Computed values

We ran HSE06 on a neutral W vacancy (site 2 of 2) in Nb3W4 [R3] (35-atom cell) and found that its DOS within ~0.4 eV of E_F is 0.575 states/eV per atom.
We ran optB88-vdW on a neutral hafnium vacancy (V_Hf) in HfSb2 [P4/nmm] (24-atom supercell) and found that its DOS within ~0.4 eV of E_F is 0.458 states/eV per atom.
We ran r²SCAN+D3(BJ) on Hf2S4TaTe2 [Cm] and found that its DOS within ~0.4 eV of E_F is 0.500 states/eV per atom.
We ran HSE06 on Fe4Ni5Pd5Pt2 [Cm] and found that its DOS within ~0.4 eV of E_F is 0.280 states/eV per atom, its degree of spin polarisation around E_F is -29.56 % and its max. atomic spin moment m_s is 3.642 μ_B.
When a silver-on-niobium substitution (Ag_Nb) in CuAu-type IrNb (1/16 substitution) is calculated with r²SCAN, the DOS within ~0.4 eV of E_F is 0.776 states/eV per atom.
When Sn substituting for Mg (12-fold site) in Mg2Si [Pnma] (1 in 16) is calculated with HSE06, the DOS within ~0.4 eV of E_F is 0.176 states/eV per atom.
When neutral hafnium on the iron site (Hf_Fe) in Fe2Hf3In [P4/mmm] (24-atom supercell) is calculated with r²SCAN, the DOS within ~0.4 eV of E_F is 0.645 states/eV per atom.
When Al2VO5 [Cmcm] is calculated with vdW-DF-cx, the DOS within ~0.4 eV of E_F is 0.321 states/eV per atom, the degree of spin polarisation around E_F is 98.91 % and the max. atomic spin moment m_s is 0.951 μ_B.
We ran HSE06 on In substituting for Pd (6-fold site) in Pd7ZnAs2Te2 [C2/m] (1 in 28) and found that its DOS within ~0.4 eV of E_F is 0.320 states/eV per atom.
We ran HSE06 on a cobalt-on-copper substitution (Co_Cu) in Cu4LaSc [Cmmm] (1/16 substitution) and found that its DOS within ~0.4 eV of E_F is 0.528 states/eV per atom.
We ran PBEsol on a silicon-on-aluminum substitution (Si_Al) (12-fold site) in Al5PtTi [P4/mmm] (1/20 substitution) and found that its DOS within ~0.4 eV of E_F is 0.501 states/eV per atom.
When MoNb2Si [P42/mmc] is calculated with rev-vdW-DF2, the DOS within ~0.4 eV of E_F is 0.686 states/eV per atom.
We ran PBEsol on a neutral carbon interstitial defect (C_i) in Ba2MgPd4Sb3 [P-4m2] (30-atom supercell) and found that its DOS within ~0.4 eV of E_F is 0.398 states/eV per atom.
When a zirconium-on-titanium substitution (Zr_Ti) (next to 4 Ga and 8 Ti) in GaTi2 [Cmcm] (1/24 substitution) is calculated with HSEsol, the DOS within ~0.4 eV of E_F is 0.617 states/eV per atom.
We ran HISS on Te substituting for Se in Y4AsP2Se [P2/m] (1 in 4) and found that its DOS within ~0.4 eV of E_F is 0.198 states/eV per atom.
We ran rev-vdW-DF2 on a bismuth-on-antimony substitution (Bi_Sb) (next to 2 Au and 3 Se) in AuSb3Se3 [P21/m] (1/12 substitution) and found that its DOS within ~0.4 eV of E_F is 0.367 states/eV per atom.
We ran r²SCAN on Ga8Pt6Si [R-3] and found that its DOS within ~0.4 eV of E_F is 0.196 states/eV per atom.
When a silicon-on-palladium substitution (Si_Pd) in L12 Pd3Ti (1/24 substitution) is calculated with r²SCAN+rVV10, the DOS within ~0.4 eV of E_F is 0.997 states/eV per atom.
When Cd2Cu3Si [P63/mmc] is calculated with PBEsol+D3(BJ) (remark: doubtful), the DOS within ~0.4 eV of E_F is 0.226 states/eV per atom.
When a zinc-on-gold substitution (Zn_Au) in Au2CoSc3 [P4/mmm] (doped with 12.5% zinc) is calculated with PBEsol, the DOS within ~0.4 eV of E_F is 0.741 states/eV per atom and the degree of spin polarisation around E_F is -0.79 %.
When kotulskite (PdTe) is calculated with optB88-vdW, the DOS within ~0.4 eV of E_F is 0.513 states/eV per atom.
When NiPd3Sn6 [P21/c] is calculated with r²SCAN+rVV10, the DOS within ~0.4 eV of E_F is 0.397 states/eV per atom.
We ran r²SCAN+rVV10 on neutral interstitial selenium (Se_i) in Hf5S3Se5Te2 [P3m1] (45-atom supercell) and found that its DOS within ~0.4 eV of E_F is 0.236 states/eV per atom.
We ran r²SCAN+D3(BJ) on an antimony-on-sulfur substitution (Sb_S) (site 2 of 7) in S7SeTa3W [Cm] (1/21 substitution) and found that its DOS within ~0.4 eV of E_F is 0.483 states/eV per atom.
We ran PBEsol on Al4CuNi2 [Cm] and found that its DOS within ~0.4 eV of E_F is 0.420 states/eV per atom.
When Hf6NO [P-31c] is calculated with MVS, the DOS within ~0.4 eV of E_F is 0.417 states/eV per atom.
We ran PBEsol on Ba4LaMg5 [P4/mmm] and found that its DOS within ~0.4 eV of E_F is 0.994 states/eV per atom.
When neutral platinum on the gallium site (Pt_Ga) (site 1 of 3) in Ga4Pd3PtSr2 [P-4m2] (30-atom supercell) is calculated with OFR2, the DOS within ~0.4 eV of E_F is 0.487 states/eV per atom.
We ran HSE06 on a gold-on-platinum substitution (Au_Pt) in Ni2PtRu [P4/mmm] (1/8 substitution) and found that its DOS within ~0.4 eV of E_F is 0.646 states/eV per atom.
When tetrataenite (FeNi) is calculated with PBEsol, the DOS within ~0.4 eV of E_F is 0.838 states/eV per atom, the degree of spin polarisation around E_F is -20.37 % and the max. atomic spin moment m_s is 2.547 μ_B. When Fe0.5Ni0.5 (alloy, Fm-3m) is measured, the ordered moment is 2.6 μB (for Fe, neutron diffraction and magnetometry).
We ran PBEsol on a nickel-on-rhodium substitution (Ni_Rh) (site 1 of 3) in LaRh4Sb3Sr2 [C222] (1/12 substitution) and found that its DOS within ~0.4 eV of E_F is 0.634 states/eV per atom.
We ran OFR2 on neutral interstitial tantalum (Ta_i) in HfS6TaZr [P312] (27-atom supercell) and found that its DOS within ~0.4 eV of E_F is 0.357 states/eV per atom.